Computed values

hexagonal Kr (space group P6_3/mmc) was studied in rVV10, where its volume equals 42.3 Å³ per atom.
Within r²SCAN+rVV10, monoclinic Pb5H10N2Te2 (space group C2/c) (6 GPa) is found to have a density of 7.831 g/cm³, a mean distance to the nearest neighbour of 1.599 Å and a mean distance from the Pb site to its 2 nearest neighbours of 2.100 Å.
Within non-SCC DFTB (tight binding), cubic SiO2 (space group Fd-3m) is found to have an energy relative to the P41212 structure of 27.00 meV/atom.
orthorhombic intermetallic MgRuCuZn (space group Pmmm) ((001)-plane biaxial strain: +2.4%) was studied in WC, where its calculated band gap equals 0.00 eV.